When the Mo/o-Hf<sub>0.5</sub>Zr<sub>0.5</sub>O<sub>2</sub>/Mo stack in short circuit ((001)-oriented Pca2_1 film, (110)-oriented metal) (8 cation planes thick, ordered alloy, bcc Mo strained to fit the film, abrupt single-domain model, polarization counted from cubic fluorite, with 1 O removed for each outermost cation at its top interface, polarized away from the top interface, at the interface that the polarization points away from) is calculated with r²SCAN+rVV10 (remark: not checked against measurements), the surface density of contacts between the film's Hf and the electrode's Mo is 16.4 per nm², the minimum distance between Hf in the film and Mo in the electrode is 2.76 Å, the avg. contact length, film Hf to electrode Mo is 3.38 Å, the surface density of contacts between the film's Zr and the electrode's Mo is 15.1 per nm², the minimum distance between Zr in the film and Mo in the electrode is 2.79 Å and the avg. contact length, film Zr to electrode Mo is 3.33 Å.